{"formula": "A15 Zr3Au", "sg": "No. 223", "case": "In incorporated on the Au sublattice, substituted fraction x = 1/8", "xc": "DFT-PBEsol", "energy of substitution [eV]": 0.34}
{"formula": "MgSc2Zr", "sg": "No. 123", "case": "W incorporated on the Zr sublattice, substituted fraction x = 1/8", "xc": "OFR2", "remark": "doubtful: it includes the strain energy of another functional's geometry", "energy of substitution [eV]": 1.06}